Formula & Space group & System & Functional & Remark & Formation energy [eV per atom] & measured \\
\hline
NbSSe & No. 160 & - & r2SCAN+rVV10 & - & -1.10 & - \\
ThSbTe & No. 129 & - & r2SCAN+SOC & doubtful: it includes the strain energy of another functional's geometry & -1.21 & - \\
Mo3Al2C & P4132 & - & DFT-PBEsol & - & -0.21 & - \\
WMoS2Te2 & No. 8 & ultrathin sheet, 1 layer & vdW-DF2 & doubtful: it includes the strain energy of another functional's geometry & -0.19 & - \\
CuPt-ordered InGaAs2 & R3m & - & DFT-PBEsol & - & -0.23 & - \\
PdAu2 intermetallic & No. 139 & - & PET-MAD-S 1.6 (machine-learned potential) & - & -0.07 & - \\
gamma-GaSe & R3m & - & r2SCAN+rVV10 & doubtful: it includes the strain energy of another functional's geometry & -0.67 & GaSe (phase not stated): formation enthalpy = -146.4 kJ/mol (298 K) \\
hafnium zirconium titanium sulfide (HfZrTiS6) & No. 146 & ultrathin sheet, 1 layer & PBE+D3(BJ) & - & -1.49 & - \\
Ta5In3 & Im-3m & - & DFT-PBEsol & - & 0.29 & - \\
hafnium tantalum niobium carbide (HfTaNbC3) & No. 156 & - & DFT-r2SCAN & doubtful: it includes the strain energy of another functional's geometry & -0.88 & - \\
K2Ba3Sr3 intermetallic & No. 160 & - & DFT-PBE & - & 0.10 & - \\
ZrTe5 & Cmcm & sheet, 1 layer & MACE-MPA-0+D3(BJ) (machine-learned potential) & - & -0.36 & - \\
cesium lithium sulfide (CsLi3S2) & No. 164 & - & DFT-PBE & - & -1.04 & - \\
C40 TaGe2 & - & - & DFT (LDA) & doubtful: it includes the strain energy of another functional's geometry & -0.31 & - \\
HfZrGe2O8 & No. 8 & - & DFT-r2SCAN & doubtful: it includes the strain energy of another functional's geometry & -2.68 & - \\
lanthanum hafnium titanium oxide (La4HfTi3O14) & No. 166 & - & MACE-MPA-0 (machine-learned potential) & - & -3.53 & - \\
bismuth iron ruthenium oxide (Bi2FeRuO6) & No. 146 & - & DFT-r2SCAN & doubtful: it includes the strain energy of another functional's geometry & -1.27 & - \\
Hf2ZrS5Se & No. 8 & ultrathin sheet, 1 layer & DFT-PBE & doubtful: it includes the strain energy of another functional's geometry & -1.59 & - \\
tin copper oxide (SnCuO2) & No. 99 & - & PBE+D3(BJ) & - & -0.82 & - \\
gallium aluminum oxide (GaAlO3) & No. 8 & - & DFT-PBE & - & -2.38 & - \\
IrCoGe2 & P21 & - & DFT-PBE & doubtful: it includes the strain energy of another functional's geometry & -0.16 & - \\
TaNb intermetallic & No. 11 & - & PET-OMAD-S (machine-learned potential) & - & 0.00 & - \\
fluorite-type CoSi2 & Fm-3m & - & PET-OMat-S (machine-learned potential) & - & -0.44 & formation enthalpy = -24.6 kcal/mol (298 K) \\
ZnSnSb2 & I-42d & - & DFT (LDA) & - & -0.02 & - \\
SiO2 & P6222 & - & SCAN & doubtful: it includes the strain energy of another functional's geometry & -3.08 & SiO2 (cristobalite): formation enthalpy = -909.5 kJ/mol, or -3.142 eV/atom (298 K) \\
KRbAgAlF6 & No. 216 & - & r2SCAN+D3(BJ) & doubtful: it includes the strain energy of another functional's geometry & -3.08 & - \\
BeGePAs & No. 160 & - & DFT-PBE & - & -0.15 & - \\
tungsten tin molybdenum sulfide (W4Sn3MoS16) & No. 187 & - & DFT-PBE & doubtful: it includes the strain energy of another functional's geometry & -0.38 & - \\
tungsten molybdenum silicide (WMoSi4) & No. 11 & - & DFT-PBEsol & - & -0.52 & - \\
Sn2Si6Ge5C3 & No. 5 & - & DFT-PBEsol & doubtful: it includes the strain energy of another functional's geometry & 0.50 & - \\
GePbN2O & No. 8 & - & DFT (LDA) & doubtful: it includes the strain energy of another functional's geometry & -0.17 & - \\
AlIn3 & Pm-3m & - & TPSS & - & 0.13 & - \\